Calculated properties

formula  symmetry  system  functional  result  experiment
(100)-oriented Cu1 Ge2 Hf1 surface  No. 129  t_film = 3.8 Å  r²SCAN+SOC  work function 4.51 eV  -
tetragonal AgInSe2  -  Pt at the In position, 1 out of 8  HSE06 hybrid DFT  calculated maximum gap around the Fermi energy 0.208 eV; calculated occupied-unoccupied gap 0.000 eV  undoped AgInSe2 (I-42d): band gap = 1.2 eV
full-Heusler ZrRu2Sn  -  Si at the Sn position, 1 out of 8  HSE06 hybrid DFT  density of states within about 0.4 eV of the Fermi energy 0.053 states/eV per atom  -
NiCu2Al  Cm  -  BEEF-vdW  density of states within about 0.4 eV of the Fermi energy 0.488 states/eV per atom  -